DFT results

N in place of O at the 180° domain wall on (010) in polar orthorhombic (Pca21) Hf0.5Zr0.5O2, with the tetragonal pattern reversed and the polar layers in register, which is locally Pbca, cations ordered in planes that alternate along c, at +1% biaxial strain across the polar axis, charge -1, defect at (0.25, 0.75, 0.25) of the non-polar parent's cell, 3-fold O site, one defect per 53 Å² of wall, wall moving with oxygen crossing the cation plane by HSE06 on r2SCAN+rVV10 geometries (remark: not checked against measurements) → energy barrier for moving the defect-free domain wall over the same wall area 0.897 eV
H⁺ bound to O at the 180° (010) domain wall in orthorhombic Pca2_1 Hf$_{0.5}$Zr$_{0.5}$O$_{2}$, with the tetragonal pattern kept and the polar layers in register, cations ordered in planes that alternate along c, charge +1, defect at (0.25, 0.75, 0.25) of the non-polar parent's cell, 3-fold O site, one defect per 53 Å² of wall, wall moving with oxygen staying in its cation tetrahedron by PBEsol on r2SCAN+rVV10 geometries (remark: not checked against measurements) → energy barrier for moving the defect-free domain wall over the same wall area 0.127 eV
a vacancy of N at the 180° domain wall on (21-30) in wurtzite AlN, an IDB* with a kink every 2½ cells, whose step moves those kinks, charge +1, one defect per 123 Å² of wall by r2SCAN on r2SCAN+rVV10 geometries (remark: not checked against measurements) → energy barrier for moving the defect-free domain wall over the same wall area 1.519 eV
Y_Zr + V_O complex at the (100)-plane 180° domain wall in Pca2₁ orthorhombic ZrO$_{2}$, with the tetragonal pattern reversed and the polar layers in register, charge +1, defect at (0, 0, 0) and (0.25, -0.25, 0.25) of the non-polar parent's cell, 3-fold O site, one defect per 51 Å² of wall, wall moving with oxygen crossing the cation plane by PBEsol on r2SCAN+rVV10 geometries (remark: not checked against measurements) → energy barrier for moving the defect-free domain wall over the same wall area 0.086 eV